DFT results

Within MACE-MPA-0 (machine-learned potential), BaCa8P6 (R-3) is found to have a bulk modulus B of 42 GPa.
TaNi₂Cu (No. 139) was studied in MACE-MPA-0 (machine-learned potential), where its bulk modulus B equals 201 GPa.
yttrium orthotantalate (YTaO₄) (No. 36) was studied in SevenNet-l3i5 (machine-learned potential), where its bulk modulus B equals 105 GPa.
Within PET-OMat-S (machine-learned potential), ZrPdAl₂ (No. 63) is found to have a bulk modulus B of 124 GPa.